{"formula": "ZrPbO₃", "sg": "Imma, #74", "xc": "DFT (r2SCAN)", "calculated smallest direct gap [eV]": 2.692}
{"formula": "Mo2TaW2N5", "sg": "P3m1", "xc": "DFT (LDA)", "volume [Å³ per atom]": 10.0}